crystal, space group, theory, result
Cs2O13P4V, I4mm, r2SCAN+DMFT on the frontier bands at 600 K, "instantaneous m_loc along one axis (DMFT, frontier bands) 1 μB"
D019 Mn3Ga, P63/mmc, r²SCAN, "stabilisation energy of non-collinear magnetic order with respect to the lowest-energy collinear order 76.8 meV per magnetic atom; energy gain of noncollinear order at fixed geometry 88.5 meV per magnetic atom; energy gain of noncoplanar order over the lowest coplanar or collinear state 0.0 meV per magnetic atom; stabilisation energy of the lowest-energy order found (collinear or non-collinear) with respect to the candidate's own magnetic order 76.8 meV per magnetic atom; ∠(Si, Sj) for the closest spins that are neither parallel nor antiparallel 120 deg; net magnetic moment per magnetic atom with unconstrained spin directions 0.00 μB"
MgHgTe2, Pmn21, HSE, computed Eg^dir 1.37 eV
MoSc2, P4/nmm, GGA-PBEsol, G 41 GPa; tensile modulus 106 GPa
BeO2Zn, I-42d, r²SCAN, ΔE (α-NaFeO2 type − this phase) 406 meV atom⁻¹
Cu3Ni4O12Tm, Im-3, r²SCAN, density ρ 7.19 g cm⁻³; decomposition energy (negative if stable) -4 meV atom⁻¹; density of states at the Fermi level 0.18 per eV per atom
As2O6Sr3, P-1, r²SCAN, G 29 GPa; tensile modulus 74 GPa
BaCaMgP2, Cmc21, r2SCAN+rVV10, density ρ 3.34 g cm⁻³; decomposition energy (negative if stable) -33 meV atom⁻¹; crystal binding energy relative to isolated atoms 3.95 eV/atom